[r2SCAN] CuPt₃ (space group P4/mmm), (110)-oriented surface, 3.9 Å film: mean distance to the nearest neighbour = 2.632 Å, distance between the film's outermost nuclei = 1.923 Å, shortest distance between two atoms = 2.604 Å
[r2SCAN] C₂Hf₄InSb (space group P6̄m2), (112̄0)-oriented surface, 6.7 Å film: mean distance to the nearest neighbour = 2.369 Å, distance between the film's outermost nuclei = 5.845 Å, shortest distance between two atoms = 2.140 Å